1. Hf₄N₄AtBr₃ [Fmm2, No. 42]: LAK (remark: doubtful: it includes the strain energy of another functional's geometry) heat of formation -1.93 eV atom⁻¹
2. RuZnGa2 [P4/mmm]: HSE06 (remark: doubtful: it includes the strain energy of another functional's geometry) heat of formation -0.13 eV atom⁻¹
3. Zr₄Cu [I4/mmm, No. 139]: GGA-PBEsol heat of formation -0.08 eV atom⁻¹
4. ordered Si₂.₅Ge₁.₅C [Cm, No. 8]: LDA heat of formation 0.18 eV atom⁻¹
5. Nb6GePt [Pm-3]: HSE06 heat of formation -0.40 eV atom⁻¹
6. RbPtH₂ [Cmcm, No. 63]: GGA-PBEsol heat of formation -0.30 eV atom⁻¹
7. Fe₅Ir [C2/m, No. 12]: vdW-DF-C09 (remark: doubtful: it includes the strain energy of another functional's geometry) heat of formation 0.00 eV atom⁻¹
8. Sr₂PtP [Amm2, No. 38]: BEEF-vdW heat of formation -0.91 eV atom⁻¹
9. MgY₂Cu [P4/mmm, No. 123]: HSE06 heat of formation -0.19 eV atom⁻¹
10. TlHGeF₆ [P1, No. 1]: LDA (remark: doubtful: it includes the strain energy of another functional's geometry) heat of formation -2.29 eV atom⁻¹
11. ordered Zn₀.₅Cd₀.₅AlAsO [P2₁, No. 4]: LDA heat of formation -1.05 eV atom⁻¹
12. NaLiCdSiS₂Se₂ [P1, No. 1]: GGA-PBEsol heat of formation -0.84 eV atom⁻¹
13. Zr2Cu2GeSiAs2 [P-4m2]: HSE06 (remark: doubtful: it includes the strain energy of another functional's geometry) heat of formation -0.72 eV atom⁻¹
14. Ni₂In₂SnSb [P4̄m2, No. 115]: rVV10 heat of formation -0.11 eV atom⁻¹
15. InSnTe3 [P-31m]: rVV10 heat of formation -0.15 eV atom⁻¹
16. ordered Ta₀.₅Nb₀.₅W₀.₅Mo₁.₅ [Pm, No. 6]: r²SCAN heat of formation -0.14 eV atom⁻¹